Simulation summary

crystal & space group & method & result \\
\hline
Rb$_3$Cu$_2$VCl$_9$ & P-3m1, trigonal & r²SCAN+U+rVV10 & field gradient Vzz (Cu) 0.30 ×10²¹ V/m²; field gradient's asymmetry (Cu) 0.00; quadrupole coupling size (Cu) 1.59 MHz; highest NQR line (Cu) 0.797 MHz; field gradient Vzz (V) 7.28 ×10²¹ V/m²; field gradient's asymmetry (V) 0.00 \\
RbTl$_2$MoF$_6$ & P2$_1$/c, monoclinic & r²SCAN+U & field gradient Vzz (Rb) -5.79 ×10²¹ V/m²; field gradient's asymmetry (Rb) 0.22; quadrupole coupling size (Rb) 18.7 MHz; highest NQR line (Rb) 9.43 MHz; field gradient Vzz (Tl) -3.24 ×10²¹ V/m²; field gradient's asymmetry (Tl) 0.94 \\
ZrCrFe & C2/m, monoclinic & r2SCAN & field gradient Vzz (Zr) -1.09 ×10²¹ V/m²; field gradient's asymmetry (Zr) 0.41; quadrupole coupling size (Zr) 4.62 MHz; highest NQR line (Zr) 1.35 MHz; field gradient Vzz (Fe) -3.90 ×10²¹ V/m²; field gradient's asymmetry (Fe) 0.73 \\
Cu$_7$Al & Fm-3m, cubic & r2SCAN & field gradient Vzz (Al) 0.00 ×10²¹ V/m² \\
Dy-Rh-Zn compound DyRh2Zn20 & Fd-3m & r2SCAN & field gradient Vzz (Dy) 0.00 ×10²¹ V/m²; field gradient Vzz (Rh) -5.66 ×10²¹ V/m²; field gradient's asymmetry (Rh) 0.00 \\
C$_7$H$_3$OClF$_2$ & P-1, triclinic & r²SCAN+rVV10 & field gradient Vzz (O) -14.5 ×10²¹ V/m²; field gradient's asymmetry (O) 0.25; quadrupole coupling size (O) 9.00 MHz; highest NQR line (O) 2.67 MHz; field gradient Vzz (Cl) 30.2 ×10²¹ V/m²; field gradient's asymmetry (Cl) 0.32 \\
C30H32N2O2S2Si2 & P-1 & r²SCAN+rVV10 & field gradient Vzz (N) -8.15 ×10²¹ V/m²; field gradient's asymmetry (N) 0.02; quadrupole coupling size (N) 4.03 MHz; highest NQR line (N) 3.04 MHz; field gradient Vzz (Si) 3.44 ×10²¹ V/m²; field gradient's asymmetry (Si) 0.05 \\
Sc$_5$HfAg$_4$ & P4/mmm, tetragonal & r2SCAN & field gradient Vzz (Hf) 11.0 ×10²¹ V/m²; field gradient's asymmetry (Hf) 0.00; quadrupole coupling size (Hf) 900 MHz; highest NQR line (Hf) 193 MHz \\
V$_2$Te & P4/nmm, tetragonal & r²SCAN+rVV10 & field gradient Vzz (Te) -8.98 ×10²¹ V/m²; field gradient's asymmetry (Te) 0.00 \\
V$_2$FeNi$_5$ & Pbam, orthorhombic & r2SCAN & field gradient Vzz (V) -0.72 ×10²¹ V/m²; field gradient's asymmetry (V) 0.80; quadrupole coupling size (V) 0.908 MHz; highest NQR line (V) 0.181 MHz; field gradient Vzz (Fe) -1.00 ×10²¹ V/m²; field gradient's asymmetry (Fe) 0.96 \\
Hg$_5$CrO$_6$ & C2/c, monoclinic & r²SCAN+U & field gradient Vzz (Cr) -0.92 ×10²¹ V/m²; field gradient's asymmetry (Cr) 0.64; quadrupole coupling size (Cr) 3.35 MHz; highest NQR line (Cr) 1.78 MHz \\
Cs$_2$Pu$_3$O$_8$(TeO$_3$)$_2$ & P-1, triclinic & r²SCAN+U & field gradient Vzz (Cs) -7.01 ×10²¹ V/m²; field gradient's asymmetry (Cs) 0.75; quadrupole coupling size (Cs) 0.581 MHz; highest NQR line (Cs) 0.117 MHz; field gradient Vzz (Te) -45.5 ×10²¹ V/m²; field gradient's asymmetry (Te) 0.18 \\